Crystal; Space group; Case; Method; Result
BiLa2Te (101); #141; 11.6 Å thin film; WC; density of states within about 0.2 eV of the Fermi level 0.416 states/eV per atom
Co2Al3; I4/mmm; (001) surface, 14.1 Å film; DFT-r2SCAN; "density of states within about 0.2 eV of the Fermi level 0.247 states/eV per atom; spin polarisation near the Fermi level 53.59 %; largest spin moment on one atom 0.824 μB"